Calculated properties

When gaseous InCl(OH) (name: chloro(hydroxo)indium) is calculated with binary-encounter-Bethe (BEB) theory on G0W0 levels//ωB97X-D3(BJ) (remark: not checked against measurements), the Maxwellian electron-impact ionization rate coefficient at T_e = 2 eV is 2.8e-16 m³/s, the Maxwellian electron-impact ionization rate coefficient at T_e = 3 eV is 2.2e-15 m³/s, the Maxwellian electron-impact ionization rate coefficient at T_e = 5 eV is 1.4e-14 m³/s and the Maxwellian electron-impact ionization rate coefficient at T_e = 10 eV is 7e-14 m³/s.

We ran harmonic transition-state theory on r²SCAN+rVV10//rev-vdW-DF2 on Al(CH3)3* dissociation into Al(CH3)2* and CH3* on Br-precovered Mo(321) (6.3 Br/nm²) (1.11 nm² surface supercell) (remark: the same calculation in rev-vdW-DF2 missed its lab check on clean surfaces' barriers; an adsorbed state may be short-lived; may be too fast, as any rise to the separated fragments isn't counted) and found that its base-10 logarithm of the forward reaction rate constant in s⁻¹ at 200 °C is 10.8, its base-10 logarithm of the forward reaction rate constant in s⁻¹ at 300 °C is 11.2 and its base-10 logarithm of the forward reaction rate constant in s⁻¹ at 400 °C is 11.5.

We ran rev-vdW-DF2 on the decomposition of surface-bound H2O2 to surface-bound OOH and H on Rh(111) with 11.9 coadsorbed O atoms per nm² (1.01 nm² surface supercell) (remark: this method missed its lab check on clean surfaces' barriers; the layer rearranges into a higher form than its reference, and a lower one may exist; an adsorbed state may be short-lived) and found that its reverse activation barrier from the separately adsorbed products is 0.08 eV.

We ran DFT-HSE06 on Be on Si's site next to Ga on Si's site in 4H-SiC [P63mc] (4H polytype, charge 0, spin 1/2, on the hexagonal site of Si and the hexagonal site of Si, about C1 symmetry, nucleus: Ga with 4 C at 1.97 to 2.09 Å, part of the defect, 3.57 Å from the atom with the most spin) (remark: not fully relaxed; probably depends on the cell's size; the isotropic part lacks core polarization) and found that its isotropic hyperfine parameter a(⁶⁹Ga) is -36.4 MHz and its Ga-69 dipolar hyperfine constant A_dip (A∥ = A_iso + 2A_dip) is 5.40 MHz.

When a Hg_Sn center in rutile SnO2 [P42/mnm, tetragonal] (charge 0, spin 1, about D2h symmetry, nucleus: Sn with 6 O at 2.04 to 2.07 Å, 3.23 Å from the atom with the most spin, mean of 2 alike) is calculated with PBEsol on HSE06 geometries (remark: the isotropic part lacks core polarization), the isotropic ¹¹⁹Sn hyperfine coupling constant A_iso is 91.1 MHz and the A_dip(¹¹⁹Sn) (A∥ = A_iso + 2A_dip) is -2.24 MHz.

We ran HSE06 on r²SCAN+rVV10 geometries on polar Pca2₁ HfO2 with cation-site fractions of 3.12% Sc and 3.12% P (0 GPa, one Hf30ScPO64 quasirandom supercell, spatially uniform +P to −P switching, tetragonal pathway) (remark: the tetragonal structure is distorted) and found that its computed energy band gap (at the transition state) is 5.5 eV.

When an O atom (neighbours Ga at 1.88 Å (which has 4 O), In at 2.06 Å (5 O), In at 2.30 Å (6 O); 2.24 Å from the defect) at an O vacancy (charge +2; the missing O was bonded to 2 In and 1 Ga; nearest metals Ga at 2.0 Å, In at 2.2 Å, In at 2.5 Å, Ga at 3.3 Å and Zn at 3.6 Å) in amorphous In-Ga-Zn oxide (In:Ga:Zn = 2:1:2) (1 eV broadening, energy scale calibrated to ZnO's measured peak) is calculated with r²SCAN with a full core hole (remark: such values missed their lab check; a learned potential made the glass; includes a lasting rearrangement of the glass), the onset energy of the oxygen K-edge NEXAFS spectrum at the 0.25 Mb level is 530.99 eV, the O K-edge XAS centroid (528–548 eV) is 538.41 eV, the energy position of peak 1 of 5 in the O K-edge X-ray absorption near-edge structure is 533.0 eV, the energy of the 2nd of 5 maxima in the oxygen K-edge X-ray absorption spectrum is 534.7 eV, the O K-edge photoabsorption peak location (no. 3 of 5) is 537.7 eV and the energy of the 4th of 5 peaks in the oxygen K-edge X-ray absorption spectrum is 541.3 eV.

When vanadium (V, which isn't a vacancy) on Ge's site in rutile GeO2 [P42/mnm] (charge -1, spin 1, about D2h symmetry, nucleus: O with 3 Ge at 1.87 to 1.92 Å, 3.94 Å from the atom with the most spin, mean of 8 alike) is calculated with DD-PBE0 on HSE06 geometries, the ¹⁷O isotropic hyperfine coupling constant is -0.49 MHz, the electron–nuclear dipolar coupling constant T for ¹⁷O (A∥ = A_iso + 2T) is -0.18 MHz, the e²qQ/h for ¹⁷O is 7.96 MHz and the integrated spin magnetization in the atom's Voronoi volume is 0.001 electrons.

When MoCl5 adsorbed on chlorinated monoclinic HfO2(-111), with 2.3 terminal Cl and 6.9 bridging Cl per nm² (coverage 0.76 per nm², intact) is calculated with r²SCAN+rVV10, the shortest bond length between an Mo atom of the adsorbate and an Cl atom of the surface is 2.80 Å and the largest change in Mo-Cl bond length on adsorption is 0.038 Å.

We ran PBEsol on r²SCAN+rVV10 geometries on wurtzite Al0.67Sc0.33N(0001) grown on Mo(110) and capped with W(110), under short-circuit conditions (8 cation planes thick, ordered alloy with zigzag chains of the rarer cation, bcc Mo and bcc W strained to fit the film, abrupt single-domain model, at the bottom electrode) (remark: the same calculation in r2SCAN+rVV10 missed its lab check; includes any change in the interface's bonding) and found that its change in electron Schottky barrier height on polarization reversal (P away from minus toward the electrode) is -0.30 eV.

We ran DFT-PBEsol on the open ledge along [11-2] on the (111) surface terminated by the N layer of TiN [Fm-3m, cubic] (one-layer unreconstructed step of the (7 11 9) vicinal (terraces 13.4 Å), PBEsol second-ranked edge termination at midway chemical potentials, lowest-coordinated N has 2 neighbours, stoichiometric, for the 5-fold Ti atom, 2.53 Å neighbour cutoff) and found that its displacement Δz from the ideal bulk site along the outward normal of the vicinal surface is 0.12 Å, its mean signed deviation of bond lengths from their bulk values is -1.7 % and its occupied d-band center relative to the Fermi level is -3.13 eV.

When NaCl-type MgO with 12 Be substituted for Mg per 16 formula units (zero-stress geometry in C2/m, lowest-energy atomic arrangement found, axes chosen so that a_pc ≤ b_pc ≤ c_pc) is calculated with r²SCAN+rVV10 (remark: not checked against measurements; the rock-salt cell is probably only metastable; the structure is a saddle, not a minimum), the lattice constant a is 3.724 Å, the b lattice parameter is 3.724 Å, the length of lattice vector c is 4.138 Å, the volume per f.u. is 14.35 Å³ and the largest departure of a unit-cell angle from 90° is 0.5 deg.